GGA-PBEsol gives the (010) facet of AgInSn (space group Cm) (t_film = 6.4 Å) a work function of 4.0 eV.
GGA-PBEsol predicts that the (100) facet of Ti2CSi (space group Pmn2_1) (t_film = 8.9 Å) has a work function of 3.6 eV.
GGA-PBEsol gives the (001) surface of Ta (space group Im-3m) (5.0 Å film) a work function of 3.8 eV. As measured, it has a work function of 4.15 eV (single crystal, (001) face).
GGA-PBEsol gives the (001) facet of RuCoSi2 (space group P2_1) (t_film = 9.1 Å) a work function of 4.6 eV.
GGA-PBEsol predicts that the (110) surface of AlCu (space group P4/mmm) (5.9 Å film) has a work function of 4.4 eV.
PBE+D2 gives a sheet of NbS2 (space group P-3m1) (N = 2 layers) a work function of 5.4 eV.
PBE+D3(BJ) gives a sheet of PtTe (space group R-3m) (N = 3 layers) a work function of 4.5 eV.
LDA gives the (010) facet of VTiSi2 (space group Cmmm) (t_film = 4.2 Å) a work function of 4.2 eV.
optB88-vdW gives a sheet of MoVS4 (space group Pmma) (1L) a work function of 6.2 eV.
GGA-PBEsol predicts that a sheet of Y6I5Cl (remark: doubtful) has a work function of 4.5 eV.
RPBE gives the (0001) facet of hexagonal close-packed Li (t_film = 12.7 Å) a work function of 2.7 eV. In experiments on Li (bcc, Im-3m), the work function is 2.9 eV (polycrystal, field emission).
GGA-PBEsol gives the (010) facet of MnP-type PtSi (t_film = 3.6 Å) a work function of 5.0 eV. In experiments on PtSi (Pnma), the work function is 5.4 eV (approximate mid-value of reported values).
GGA-PBEsol gives a sheet of NbWS2Se2 (space group Cm) (4 layers) (remark: doubtful) a work function of 5.5 eV.
GGA-PBE predicts that a (110) film of CoTi (about 12 Å thick, with platinum in place of the outermost titanium) has a work function of 4.9 eV.
GGA-PBE gives the (10-10) facet of Hf3CN2 (space group P-3m1) (t_film = 11.2 Å) a work function of 3.8 eV.
GGA-PBEsol predicts that the (010) facet of FeNiB2 (space group Pmn2_1) (t_film = 10.4 Å) (remark: doubtful) has a work function of 4.6 eV.
GGA-PBE predicts that the (010) surface of Ca2SnGe (space group Amm2) (7.1 Å film) has a work function of 3.4 eV.
HSEsol predicts that a (010) film of SnSiO4 (~10 Å thick ({110} of the parent tetragonal lattice), outermost O replaced by S) (remark: doubtful: this k-mesh is coarse for a metal) has a work function of 5.9 eV.
LDA predicts that the (111) facet of TiAg3 (space group Pm-3m) (t_film = 9.4 Å) has a work function of 4.4 eV.
rev-vdW-DF2 predicts that the (110) facet of Hf2TiC3 (space group I4/mmm) (t_film = 9.1 Å) has a work function of 4.3 eV.
GGA-PBE predicts that the (001) surface of rock-salt ZrN (space group Fm-3m) (6.9 Å film) has a work function of 2.3 eV. When ZrN (Fm-3m) is measured, the work function is 3.9 eV.
r2SCAN+rVV10 gives the (100) facet of orthorhombic Ag3Sn (t_film = 9.6 Å) (remark: doubtful) a work function of 4.6 eV.
PBEsol+U predicts that the (001) facet of NiO (space group Fm-3m) (t_film = 6.1 Å) (remark: doubtful) has a work function of 4.3 eV. Experimentally, NiO (NaCl type, Fm-3m) has a work function of 5.55 eV.
GGA-PBEsol predicts that Pb at the Ga position (Pb_Ga) in a sheet of InGaS2 (substitution level 1/9) (remark: doubtful) has a work function of 5.2 eV.